{"compound": "amorphous oxide of Ga and Zn in the atomic ratio 1:5", "system": "O atom (bonded to 4 Zn; 3.10 Å from the defect) at an O vacancy holding two H (charge 0; as two H on metals; the missing O was bonded to 2 Ga and 1 Zn; nearest metals Ga at 1.8 Å, Zn at 2.0 Å, Ga at 2.8 Å, Zn at 3.2 Å and Zn at 3.3 Å)", "method": "LAK on r2SCAN geometries", "remark": "such values missed their lab check; a learned potential made the glass; includes a lasting rearrangement of the glass; the sign means little, as η is near 1", "quadrupole coupling C_Q of ¹⁷O [MHz]": -2.52}